DFT results

Task: estimate the SevenNet-l3i5 (machine-learned potential) result for Pt2Pd3 (Immm).
Answer: V/N 16 Å^3/atom

Task: estimate the PBE0 result for rock-salt tin monotelluride.
Answer: computed energy band gap 0.9 eV
Experimentally, SnTe (Fm-3m) has a band gap of 0.18 eV.

Q: What does optB88-vdW give for Cu3Au-type TaIr₃?
A: The computed energy band gap is 0.0 eV.

Q: What does PET-OMAD-S (machine-learned potential) give for triclinic tungsten molybdenum silicide WMoSi₄ (No. 2)?
A: The V/N is 13 Å^3/atom.

Q: What does r2SCAN meta-GGA give for a neutral H vacancy in Th2AlH4 (I4/mcm) (42-atom cell)?
A: The electronic density of states near the Fermi level (within about 0.4 eV) is 0.273 states/eV per atom.

Q: What does GGA-PBE give for neutral In on the Sb site (site 1 of 6) in triclinic indium gallium aluminum antimonide In₂Ga₃AlSb₆ (No. 1) (24-atom cell)?
A: The mean radial displacement of the defect's first coordination shell (positive outward) is -0.002 Å and the largest host-atom relaxation distance is 0.099 Å.

Q: What does DFT-LDA give for the (100) surface of TaSiAs (P4/nmm) (5.2 Å film)?
A: The work function is 4.8 eV.

Q: What does DFT-LDA give for the rhombohedral GST-124(10-11) surface (No. 166) (7.3 Å film)?
A: The surface energy γ is 0.5 J m⁻².

Task: estimate the PBE+D3(BJ) result for a sheet of PdNb2S6 (C2/m) (1 layer).
Answer: cleavage energy 0.5 J m⁻²

Q: What does PBE+D4 give for the (11-20) surface plane of hexagonal LaCu₂ intermetallic (No. 191) (6.4 Å film) (remark: doubtful: it includes the strain energy of another functional's geometry)?
A: The surface energy γ is 1.4 J m⁻².

Task: estimate the PET-OMAD-S (machine-learned potential) result for monoclinic WMo₃Te₄SSe₃ (No. 6) (remark: doubtful: it includes the strain energy of another functional's geometry).
Answer: mixing enthalpy with respect to Pm WMo₃S₅Se₃ and Pm WMo₃Te₅Se₃ 4.849 meV per atom

Task: estimate the GGA-PBE result for a F-on-O substitution in anatase titania (No. 141) (under +2.4% of biaxial strain in the (001) plane, 1 in 20).
Answer: cell length a 3.894 Å, c-axis length 9.414 Å, ⟨dNN⟩ (dopant site, 3-fold coordination) 2.154 Å and volumetric strain based on volume per atom 0.289 %

Q: What does PET-OMAD-S (machine-learned potential) give for Ga3AlAs4 (Pm)?
A: The V/N is 23 Å^3/atom.

Q: What does GGA-PBE give for a 2D slab of HfTeS?
A: The computed energy band gap is 0.2 eV.

Task: estimate the PBE+D3(BJ) result for monoclinic W₃NbSe₂Te₆ (No. 6).
Answer: ΔHf -0.2 eV per atom

Q: What does rev-vdW-DF2 give for Br substituting for Te (next to 3 Mo) in ZrMoTe4 (P-6m2) (25% Br) (remark: doubtful)?
A: The electronic density of states near the Fermi level (within about 0.4 eV) is 0.906 states/eV per atom.

Q: What does HSE06@PBE give for the (010) surface of Ba3P4 (Fdd2) (4.6 Å film)?
A: The valence band maximum below the vacuum level is 3.1 eV.

Task: estimate the GGA-PBEsol result for monoclinic indium gallium nitride In₂Ga₃N₅ (No. 5).
Answer: longitudinal sound velocity vl (polycrystalline) 6.427 km s⁻¹, polycrystalline transverse sound velocity 3.490 km s⁻¹ and elastic Debye temperature θD 494.6 K

Task: estimate the GGA-PBE result for the monoclinic gallium aluminum antimonide GaAlSb₂(010) surface (No. 8) (5.6 Å film).
Answer: surface energy γ 0.2 J m⁻²

Task: estimate the HSE06@PBE result for the zinc-blende carborundum(110) surface (15.5 Å film, hydrogen-capped).
Answer: electron affinity 3.0 eV

Q: What does revPBE give for the (001) surface of Nb (Im-3m) (11.6 Å film) (remark: doubtful: it includes the strain energy of another functional's geometry)?
A: The surface energy γ is 2.3 J m⁻².
When Nb (Im-3m) is measured, the mean surface energy is 2.1 J/m² (high temperature, near melting point).

Q: What does PBE+D3(BJ) give for a 2D slab of monoclinic HfZrS₂Te₂ (No. 6) (1 layer)?
A: The ΔHf is -1.1 eV per atom.

Q: What does GGA-PBE give for a N-on-O substitution in geikielite (magnesium metatitanate) (No. 148) (16.7% N)?
A: The cell spin magnetic moment is 1 μ_B and the largest on-site spin moment is 0.872 μ_B.

Q: What does PET-OMAD-S (machine-learned potential) give for the monoclinic aluminum indium arsenide AlIn₅As₆(010) surface (No. 8) (6.4 Å film)?
A: The surface energy γ is 0.6 J m⁻².